Calculated properties

With GGA-PBEsol, we obtain for 3C-GeC a polycrystalline Poisson's ratio ν (Hill average) of 0.178, a vL (polycrystal) of 8.114 km/s, a transverse sound velocity vt of the polycrystalline aggregate of 5.080 km/s and a Debye temperature from elastic wave velocities of 730.1 K.
Calculations on cubic Mo6GaSb (molybdenum gallium antimonide) in Pm-3, cubic with GGA-PBEsol yield a polycrystalline Poisson's ratio ν (Hill average) of 0.288, a vL (polycrystal) of 6.267 km/s, a transverse sound velocity vt of the polycrystalline aggregate of 3.417 km/s and a Debye temperature from elastic wave velocities of 455.0 K.
Calculations on cubic Fr2MoAgBr6 (francium molybdenum silver bromide) in Fm-3m, cubic with optPBE-vdW yield a polycrystalline Poisson's ratio ν (Hill average) of 0.326, a vL (polycrystal) of 2.652 km/s, a transverse sound velocity vt of the polycrystalline aggregate of 1.346 km/s and a Debye temperature from elastic wave velocities of 138.8 K.
With GGA-PBEsol, we obtain for orthorhombic Y2InGe (yttrium indium germanide) in Amm2, orthorhombic a polycrystalline Poisson's ratio ν (Hill average) of 0.242, a vL (polycrystal) of 4.716 km/s, a transverse sound velocity vt of the polycrystalline aggregate of 2.752 km/s and a Debye temperature from elastic wave velocities of 312.4 K.
With GGA-PBEsol, we obtain for cubic Sc6Al2BO in Fm-3m, cubic a polycrystalline Poisson's ratio ν (Hill average) of 0.190, a vL (polycrystal) of 7.817 km/s, a transverse sound velocity vt of the polycrystalline aggregate of 4.838 km/s and a Debye temperature from elastic wave velocities of 608.4 K.
Calculations on W2IrRh in Pmm2 with GGA-PBEsol yield a polycrystalline Poisson's ratio ν (Hill average) of 0.272, a vL (polycrystal) of 5.575 km/s, a transverse sound velocity vt of the polycrystalline aggregate of 3.120 km/s and a Debye temperature from elastic wave velocities of 423.2 K.
With GGA-PBEsol, we obtain for orthorhombic W-Pt compound WPt in Pmma, orthorhombic a polycrystalline Poisson's ratio ν (Hill average) of 0.285, a vL (polycrystal) of 5.118 km/s, a transverse sound velocity vt of the polycrystalline aggregate of 2.806 km/s and a Debye temperature from elastic wave velocities of 377.2 K.
Calculations on orthorhombic Ca2PdSi (calcium palladium silicide) in Amm2, orthorhombic with GGA-PBEsol yield a polycrystalline Poisson's ratio ν (Hill average) of 0.334, a vL (polycrystal) of 4.418 km/s, a transverse sound velocity vt of the polycrystalline aggregate of 2.203 km/s and a Debye temperature from elastic wave velocities of 254.9 K.